DFT results

[LDA on r2SCAN geometries] AlN (aluminium nitride) (No. 186), Holt-type inversion boundary lying in the (10-10) plane, after in-plane rigid-body translation from the ideal configuration (remark: not checked against measurements): fault energy per unit area = 5927 mJ/m²